r2SCAN with HSE06 band edges predicts that a Ta_Zn center in zinc-blende ZnSe (in the growth that favours it most) (remark: further charges may be stable) has a formation energy in the +3 charge state with the Fermi level at the valence band maximum of -0.53 eV, a formation energy in the +2 charge state with the Fermi level at the valence band maximum of -0.05 eV and a formation energy in the +1 charge state with the Fermi level at the valence band maximum of 0.81 eV.
r2SCAN with HSE06 band edges predicts that a V_Li center in octalithium plumbate (space group R-3, #148) (site 18f at 0.02 0.37 0.88) (remark: further charges may be stable) has a spectral width of the emission at T = 300 K (e⁻ capture, initial q = 0) of 0.70 eV.
HSE gives a (10-11) slab of Mn1 Ni1 O8 Se2 (space group P-3m1, #164) (terminated by half a layer of Ni over 2 O, from the bulk band edges) an IP of 9.36 eV.
r²SCAN gives a (111) slab of Pr3 Tl5 (space group Cmcm, #63) (terminated by Tl over Tl and Pr) a surface energy of 0.79 J/m².